Co2NiSi2 (P3m1)
functional: r2SCAN meta-GGA
ΔHf: -0.27 eV per atom

CrGa2Te4 (P-3m1)
functional: rVV10
net magnetization: 0.50 μB/atom